First-principles data

Ag$_{3}$Ba$_{2}$NaS$_{4}$ [P$\bar{4}$m2, #115] | r2SCAN | calculated band gap: 1.64 eV
CrAlTl$_{2}$F$_{6}$ [I4/mmm, #139] | r2SCANh | calculated band gap: 1.37 eV
BiYSe$_{3}$ [Pnma, #62] | LDA | calculated band gap: 1.14 eV
Cr$_{5}$Li$_{13}$O$_{18}$ [C2/c, #15] | r2SCAN+U+rVV10 | calculated band gap: 0.54 eV
K3ScBi2 [Ibam] | HSE06 | calculated band gap: 1.15 eV
Cs2Cd3Se4 [Ibam] | HSE06 | calculated band gap: 2.59 eV
Fe$_{3}$O$_{7}$PH [P1, #1] | r2SCAN+U+rVV10 | calculated band gap: 1.53 eV
U$_{3}$SrK$_{4}$O$_{12}$ [Im$\bar{3}$m, #229] | r2SCAN | calculated band gap: 2.34 eV
Mn$_{3}$CsO$_{4}$ [P$\bar{6}$2c, #190] | r2SCAN+U | calculated band gap: 0.00 eV
IrGe$_{2}$ [Fm$\bar{3}$m, #225] | r2SCAN | calculated band gap: 0.00 eV
Zn$_{3}$Co$_{12}$Fe$_{2}$La$_{2}$ [Cm, #8] | r2SCAN | calculated band gap: 0.00 eV
Li5AlS4 [P21/m] | r2SCAN | calculated band gap: 4.21 eV